| Formula | System | Theory | Remark | Quadrupole coupling C_Q of ¹⁷O [MHz] |
|---|---|---|---|---|
| non-crystalline InGaZnO4 formed by cooling at 270 kelvin per picosecond | O atom (bonded to 2 In and 2 Ga; 3.96 Å from the defect) at interstitial H (charge -1; as a hydroxyl; nearest metals Ga at 2.5 Å, Ga at 2.6 Å, Zn at 2.6 Å, In at 2.7 Å and Ga at 2.8 Å) | LAK on r2SCAN geometries | such values missed their lab check; a learned potential made the glass; it may ionize in a larger cell; metals trap two of the electrons, and in HSE06 such forms are almost never as stable as charge +1; includes a lasting rearrangement of the glass | 5.14 |